| Compound | System | Functional | Remark | Result |
|---|---|---|---|---|
| Ge(100)-2×1 saturated with one OH and one H per dimer (OH groups aligned on one side of the row) | band of the symmetric C-H stretch of CH3 bonded to N (mixed with the C-H stretch of CH2 bonded to C and N; 3 modes per cell) at the reacting site after the step O-H* + Hf(NEtMe)4 → O-Hf(NEtMe)3* + HNEtMe, 1.3 nm² cell | PBEsol | not checked against measurements; the product may have lower forms | out-of-plane IR intensity per cell 120 km/mol |
| α-cristobalite SiO2(101) with 4.9 single silanols per nm² | band of the symmetric Si-O stretch of O bonded to two Si (mixed with the symmetric Si-C stretch of CH3 bonded to Si; rock of CH3 bonded to Si; one mode per cell) at the reacting site after the step O-H* + SiMe2(NMe2)2 → O-SiMe2(NMe2)* + HNMe2, 1.6 nm² cell | PBEsol | not checked against measurements; the product may have lower forms; less sure, as it couples to atoms that were held; rough, from few k-points | total in-plane IR intensity per cell (both components added) 56 km/mol |
| otherwise pristine 2×1-reconstructed silicon (001) surface | band of the bend of GeH bonded to three Si (2 modes per cell) at the reacting site before the step Cl* + H* → HCl(g) (at neighbouring atoms of two dimers in one row (Ge-Cl and Ge-H)), 2.4 nm² cell | PBEsol | not checked against measurements; rough, from few k-points | total in-plane IR intensity per cell (both components added) 760 km/mol |
| β-Si3N4(0001) with 6.0 Si-H and 6.0 NH per nm² | band of the bend of NH bonded to two Si (mixed with the antisymmetric Si-N stretch of NH bonded to two Si; 9 modes per cell), 1.5 nm² cell | PBEsol | not checked against measurements | out-of-plane IR intensity per cell 150 km/mol |
| hydroxylated α-Al2O3(0001), with 15.3 bridging OH per nm² | band of the rock of CH3 bonded to Si (mixed with the antisymmetric Si-C stretch of CH3 bonded to Si; the lower in wavenumber of 2 such; one mode per cell) at the reacting site after the step O-H* + SiMe2(NMe2)2 → O-SiMe2(NMe2)* + HNMe2, 1.4 nm² cell | PBEsol | not checked against measurements; the product may have lower forms; rough, from few k-points | total in-plane IR intensity per cell (both components added) 8.4 km/mol |